[RPBE] rock-salt zirconium nitride, vacancy-mediated Ag diffusion on the Zr sublattice, path: the lowest for long-range travel (remark: a rival form or path lies close; not checked against measurements): lowest principal value of the elastic dipole difference, saddle point minus orientation-averaged ground state (positive = expansive) = 1.6 eV, second-largest eigenvalue of the migration dipole tensor P_sad − ⟨P_gs⟩, ground state averaged over its orientations, positive sign for dilation = 10.6 eV, max. principal value of the migration dipole tensor, transition state minus orientational average of the ground state (> 0 for expansion) = 20.9 eV
[DFT-PBEsol] theta-Al2O3 (C2/m), Cr migration by the interstitial mechanism, path: the lowest for long-range travel along one line, charge 0 (remark: a rival form or path lies close; the supercell may bias an open shell's anisotropy; not checked against measurements): lowest principal value of the elastic dipole difference, saddle point minus orientation-averaged ground state (positive = expansive) = -1.6 eV, second-largest eigenvalue of the migration dipole tensor P_sad − ⟨P_gs⟩, ground state averaged over its orientations, positive sign for dilation = -0.4 eV, max. principal value of the migration dipole tensor, transition state minus orientational average of the ground state (> 0 for expansion) = 1.3 eV
[DFT-r2SCAN] rhombohedral perovskite lanthanum aluminate, Zn diffusing interstitially, path: the lowest for long-range travel, charge +2 (remark: rough, as the host's stress is far from linear; not checked against measurements): lowest principal value of the elastic dipole difference, saddle point minus orientation-averaged ground state (positive = expansive) = -9.1 eV, second-largest eigenvalue of the migration dipole tensor P_sad − ⟨P_gs⟩, ground state averaged over its orientations, positive sign for dilation = -5.7 eV, max. principal value of the migration dipole tensor, transition state minus orientational average of the ground state (> 0 for expansion) = 28.1 eV
[DFT-r2SCAN] cubic yttrium oxide (Ia-3), Al diffusing interstitially, path: the lowest for long-range travel, charge +1 (remark: a rival form or path lies close; not checked against measurements): lowest principal value of the elastic dipole difference, saddle point minus orientation-averaged ground state (positive = expansive) = -0.9 eV, second-largest eigenvalue of the migration dipole tensor P_sad − ⟨P_gs⟩, ground state averaged over its orientations, positive sign for dilation = 4.0 eV, max. principal value of the migration dipole tensor, transition state minus orientational average of the ground state (> 0 for expansion) = 15.6 eV
[DFT-r2SCAN] cubic calcium fluoride, N diffusing interstitially, path: the lowest for long-range travel, charge -1 (remark: a rival form or path lies close; the supercell may bias an open shell's anisotropy; not checked against measurements): lowest principal value of the elastic dipole difference, saddle point minus orientation-averaged ground state (positive = expansive) = 0.7 eV, second-largest eigenvalue of the migration dipole tensor P_sad − ⟨P_gs⟩, ground state averaged over its orientations, positive sign for dilation = 3.4 eV, max. principal value of the migration dipole tensor, transition state minus orientational average of the ground state (> 0 for expansion) = 4.4 eV
[DFT-HSE06] 3C-silicon carbide (F-43m), S diffusing interstitially, path: the lowest for long-range travel, charge +2 (remark: not checked against measurements): lowest principal value of the elastic dipole difference, saddle point minus orientation-averaged ground state (positive = expansive) = -14.7 eV, second-largest eigenvalue of the migration dipole tensor P_sad − ⟨P_gs⟩, ground state averaged over its orientations, positive sign for dilation = -6.0 eV, max. principal value of the migration dipole tensor, transition state minus orientational average of the ground state (> 0 for expansion) = 8.2 eV
[DFT-PBEsol] wurtzite beryllium oxide (P6_3mc), Mo diffusing interstitially, path: the lowest for long-range travel within one plane, charge +2 (remark: the supercell may bias an open shell's anisotropy; not checked against measurements): lowest principal value of the elastic dipole difference, saddle point minus orientation-averaged ground state (positive = expansive) = -6.7 eV, second-largest eigenvalue of the migration dipole tensor P_sad − ⟨P_gs⟩, ground state averaged over its orientations, positive sign for dilation = -4.0 eV, max. principal value of the migration dipole tensor, transition state minus orientational average of the ground state (> 0 for expansion) = 7.3 eV
[DFT-r2SCAN] zinc-blende gallium arsenide, N diffusing interstitially, path: the lowest for long-range travel, charge -1 (remark: this method missed its lab check): lowest principal value of the elastic dipole difference, saddle point minus orientation-averaged ground state (positive = expansive) = -3.8 eV, second-largest eigenvalue of the migration dipole tensor P_sad − ⟨P_gs⟩, ground state averaged over its orientations, positive sign for dilation = 3.2 eV, max. principal value of the migration dipole tensor, transition state minus orientational average of the ground state (> 0 for expansion) = 4.8 eV
[DFT-HSE06] ZrSiO4 (I41/amd), K migration by the interstitial mechanism, path: the lowest for long-range travel along one line, charge +1 (remark: not checked against measurements): lowest principal value of the elastic dipole difference, saddle point minus orientation-averaged ground state (positive = expansive) = -2.1 eV, second-largest eigenvalue of the migration dipole tensor P_sad − ⟨P_gs⟩, ground state averaged over its orientations, positive sign for dilation = 1.2 eV, max. principal value of the migration dipole tensor, transition state minus orientational average of the ground state (> 0 for expansion) = 3.6 eV
[DFT-r2SCAN] cubic boron arsenide, Cl diffusing interstitially, path: the lowest for long-range travel, charge -1 (remark: not checked against measurements): lowest principal value of the elastic dipole difference, saddle point minus orientation-averaged ground state (positive = expansive) = -13.0 eV, second-largest eigenvalue of the migration dipole tensor P_sad − ⟨P_gs⟩, ground state averaged over its orientations, positive sign for dilation = 4.6 eV, max. principal value of the migration dipole tensor, transition state minus orientational average of the ground state (> 0 for expansion) = 5.4 eV
[DFT-PBEsol] rutile GeO2 (P42/mnm), Br migration by the interstitial mechanism, path: the lowest for long-range travel, charge -1 (remark: a rival form or path lies close; not checked against measurements): lowest principal value of the elastic dipole difference, saddle point minus orientation-averaged ground state (positive = expansive) = -10.3 eV, second-largest eigenvalue of the migration dipole tensor P_sad − ⟨P_gs⟩, ground state averaged over its orientations, positive sign for dilation = 3.8 eV, max. principal value of the migration dipole tensor, transition state minus orientational average of the ground state (> 0 for expansion) = 5.0 eV
[DFT-r2SCAN] zinc-blende AlAs (F-43m), Ge migration by the vacancy mechanism, path: the lowest for long-range travel, on Al's site, paired with a vacancy of Al, charge -2 (remark: not checked against measurements): lowest principal value of the elastic dipole difference, saddle point minus orientation-averaged ground state (positive = expansive) = -3.4 eV, second-largest eigenvalue of the migration dipole tensor P_sad − ⟨P_gs⟩, ground state averaged over its orientations, positive sign for dilation = -1.1 eV, max. principal value of the migration dipole tensor, transition state minus orientational average of the ground state (> 0 for expansion) = 5.4 eV
[RPBE] Ni (Fm-3m), Re migration by the vacancy mechanism, path: the lowest for long-range travel, on Ni's site, paired with a vacancy of Ni (remark: a rival form or path lies close; this method missed its lab check): lowest principal value of the elastic dipole difference, saddle point minus orientation-averaged ground state (positive = expansive) = -4.2 eV, second-largest eigenvalue of the migration dipole tensor P_sad − ⟨P_gs⟩, ground state averaged over its orientations, positive sign for dilation = -1.8 eV, max. principal value of the migration dipole tensor, transition state minus orientational average of the ground state (> 0 for expansion) = 6.2 eV
[DFT-PBEsol] rock-salt tantalum carbide (Fm-3m), vacancy-mediated B diffusion on the C sublattice, path: the lowest for long-range travel (remark: a rival form or path lies close; not checked against measurements): lowest principal value of the elastic dipole difference, saddle point minus orientation-averaged ground state (positive = expansive) = -2.4 eV, second-largest eigenvalue of the migration dipole tensor P_sad − ⟨P_gs⟩, ground state averaged over its orientations, positive sign for dilation = 3.6 eV, max. principal value of the migration dipole tensor, transition state minus orientational average of the ground state (> 0 for expansion) = 23.5 eV
[DFT-PBEsol] hafnon (hafnium silicate), Zr diffusing interstitially, path: the lowest for long-range travel along one line, charge +4 (remark: a rival form or path lies close; not checked against measurements): lowest principal value of the elastic dipole difference, saddle point minus orientation-averaged ground state (positive = expansive) = -19.5 eV, second-largest eigenvalue of the migration dipole tensor P_sad − ⟨P_gs⟩, ground state averaged over its orientations, positive sign for dilation = 5.9 eV, max. principal value of the migration dipole tensor, transition state minus orientational average of the ground state (> 0 for expansion) = 11.0 eV
[DFT-PBEsol] B1 magnesium oxide, Be diffusing interstitially, path: the lowest for long-range travel, charge +2 (remark: not checked against measurements): lowest principal value of the elastic dipole difference, saddle point minus orientation-averaged ground state (positive = expansive) = -6.2 eV, second-largest eigenvalue of the migration dipole tensor P_sad − ⟨P_gs⟩, ground state averaged over its orientations, positive sign for dilation = 3.7 eV, max. principal value of the migration dipole tensor, transition state minus orientational average of the ground state (> 0 for expansion) = 16.9 eV
[DFT-HSE06] BN (F-43m), Ta migration by the interstitial mechanism, path: the lowest for long-range travel, charge +2 (remark: not checked against measurements): lowest principal value of the elastic dipole difference, saddle point minus orientation-averaged ground state (positive = expansive) = -27.5 eV, second-largest eigenvalue of the migration dipole tensor P_sad − ⟨P_gs⟩, ground state averaged over its orientations, positive sign for dilation = 14.4 eV, max. principal value of the migration dipole tensor, transition state minus orientational average of the ground state (> 0 for expansion) = 19.7 eV
[DFT-HSE06] zinc-blende gallium phosphide, Cl diffusing interstitially, path: the lowest for long-range travel, charge -1 (remark: a rival form or path lies close; not checked against measurements): lowest principal value of the elastic dipole difference, saddle point minus orientation-averaged ground state (positive = expansive) = -5.7 eV, second-largest eigenvalue of the migration dipole tensor P_sad − ⟨P_gs⟩, ground state averaged over its orientations, positive sign for dilation = -2.8 eV, max. principal value of the migration dipole tensor, transition state minus orientational average of the ground state (> 0 for expansion) = 11.0 eV
[DFT-HSE06] carbon (Fd-3m), Mo diffusing interstitially, path: the lowest for long-range travel, charge 0 (remark: the same calculation in r2SCAN missed its lab check): lowest principal value of the elastic dipole difference, saddle point minus orientation-averaged ground state (positive = expansive) = -24.8 eV, second-largest eigenvalue of the migration dipole tensor P_sad − ⟨P_gs⟩, ground state averaged over its orientations, positive sign for dilation = 7.9 eV, max. principal value of the migration dipole tensor, transition state minus orientational average of the ground state (> 0 for expansion) = 29.2 eV